crystal	space group	method	remark	lowest zone-center optical phonon frequency (negative if imaginary) [cm⁻¹]
FeNbO3	R-3	PET-OMat-S (machine-learned potential)	-	-213.4
PtAu₇	I4/mmm, tetragonal	HSE06	-	60.27
Sn₂IrLi	Cmcm, orthorhombic	PET-OMat-S (machine-learned potential)	doubtful: it relaxed to a cell whose proportions differ from the given one's by over 8%	71.48
WLuF₆	Fm-3m, cubic	PET-MAD-S 1.6 (machine-learned potential)	-	79.62